formula & space group & case & functional & remark & surface energy γ [J/m²] \\
\hline
LaCu2GaSn & P4/nmm & (100) surface, 4.4 Å film & DFT (r2SCAN) & doubtful: the cells may differ in a second way, such as a distortion that only some of them made, so their differences needn't come from the stated change & 1.17 \\